According to optB88-vdW, a thin (10-10)-oriented layer of InPdTi (ca. 8 Å thick, outermost indium exchanged for zinc) has a work function of 4.96 eV.
According to rVV10, Al8Ir2Ti (space group Immm, #71) (remark: doubtful: it includes the strain energy of another functional's geometry) has a heat of formation of -0.58 eV per atom.
At the vdW-DF-cx level, a thin (110)-oriented layer of Y5Te (ca. 13 Å thick, outermost yttrium exchanged for lanthanum) shows an electronic density of states near the Fermi level (within about 0.2 eV) of 1.322 states/eV per atom.
According to DFT (PBEsol), the L10 NiFe(110) surface (space group P4/mmm, #123) (thickness t = 3.5 Å) has a work function of 4.72 eV.
At the HISS+SOC level, the honeycomb IrLi2O3(010) surface (thickness t = 12.6 Å) (remark: doubtful: this k-mesh is coarse for a metal) shows an ionization potential (IP) of 6.92 eV.
According to HSE06 hybrid DFT, gold at the copper position (Au_Cu) (site 2 of 2) in D0a AlCu3 (1/24 substitution) has an electronic density of states near the Fermi level (within about 0.4 eV) of 0.255 states/eV per atom.
According to HSE06+D3, a two-dimensional (2D) nanosheet of ReSTe (space group P-1, #2) (1-layer) has an electron affinity of 3.82 eV.
At the r2SCAN+D4 level, a neutral calcium-site vacancy (V_Ca) in matlockite-type CaHCl (48-atom supercell) shows a total magnetic moment per cell of 2 Bohr magnetons and a largest local magnetic moment (spin contribution) of 0.260 Bohr magnetons.
According to r2SCAN meta-GGA, yttrium at the calcium position (Y_Ca) (18-fold site) in In4Mg7Ca3 (space group P-1, #2) (1/6 substitution) has a length of lattice vector a of 4.778 Å, a lattice parameter b of 8.899 Å, a cell parameter along the c axis of 9.279 Å, an average distance from the impurity site to the 18 nearest atoms of 3.737 Å and a relative change in mean atomic volume of -1.500 %.
At the DFT (PBEsol) level, palladium at the ruthenium position (Pd_Ru) in modified-fluorite RuO2 (1/8 substitution) shows a substitution energy E_sub of 1.61 eV.
According to HSE06 hybrid DFT, a thin (101)-oriented layer of YMg5 (~13 Å slab cut parallel to the {301} planes of the tetragonal parent structure) has an electronic density of states near the Fermi level (within about 0.2 eV) of 0.574 states/eV per atom.
According to HSE06 hybrid DFT, the (101) surface of Zr4NiCu (space group P4/mcc) (4.0 Å film) has an electronic density of states near the Fermi level (within about 0.2 eV) of 0.836 states/eV per atom.